Computed values

## Zn diffusion along the Σ5 (210)[001] symmetric tilt grain boundary in fcc Cu
DFT (PBEsol) results
remark: the same calculation in r2SCAN missed its lab check
segregation energy from its most stable site in bulk Cu (negative if bound): -0.17 eV